First-principles data

formula & symmetry & theory & remark & enthalpy of mixing ΔH_mix from the R-3m end members YbOCl and LuOCl [meV per atom] \\
\hline
YbLuO2Cl2 & P2/m, No. 10 & HSE06+D3(BJ) & doubtful: it includes the strain energy of another functional's geometry & -0.028 \\